Simulation summary

Task: estimate the r2SCAN result for MgIrAuIn (P4mm).
Answer: E_form -0.34 eV per atom

Q: What does r2SCAN give for LaSc₂Ni₉ (R3̄m)?
A: The product of resistivity and electron mean free path along the least favourable axis is 19.6 ×10⁻¹⁶ Ω m² and the spin polarization of the current is 11 %.

Task: estimate the r2SCAN result for Sc₄Ag (I4/mmm).
Answer: saturation magnetization 0.34 T and spin polarisation at the Fermi level 9 %

Task: estimate the r2SCAN result for Mg3AgAu (C2/m).
Answer: spectral extent of optical hyperbolicity 0.00 eV and interband ε_2 averaged over 800–2500 nm 37